Simulation summary

Formula & Symmetry & Method & Offset of the lowest direct gap above the band gap calculated with DD-RSH-CAM [eV] \\
\hline
AlCl3 & Cmcm & DD-RSH-CAM & 0.05 \\
ilmenite-type MgGeO3 & R-3 & DD-RSH-CAM with spin-orbit coupling & 0.10 \\
high-temperature clinoenstatite (magnesium metasilicate) & #15 & DD-RSH-CAM & 0.15 \\
rhombohedral CsZr$_2$(AsO$_4$)$_3$ & #167 & DD-RSH-CAM with spin-orbit coupling & 0.00 \\
rhombohedral Ba$_2$NF & #166 & DD-RSH-CAM with spin-orbit coupling & 0.00 \\
Cd4Te2SeS & I-4 & DD-RSH-CAM with spin-orbit coupling & 0.00 \\
orthorhombic lanthanum sulfide iodide & #61 & DD-RSH-CAM with spin-orbit coupling & 0.00 \\
rhombohedral ordered MgSe$_{0.5}$S$_{0.5}$ & #166 & DD-RSH-CAM with spin-orbit coupling & 0.88 \\
tetragonal thallium metaphosphate & #114 & DD-RSH-CAM with spin-orbit coupling & 0.08 \\
orthorhombic Ag(C$_5$H$_5$N)(SCN) & #19 & DD-RSH-CAM with spin-orbit coupling & 0.24 \\
rhombohedral YOF & R-3m & DD-RSH-CAM with spin-orbit coupling & 0.00 \\
tetragonal Sr$_3$Ga$_2$O$_6$ & #139 & DD-RSH-CAM with spin-orbit coupling & 0.61 \\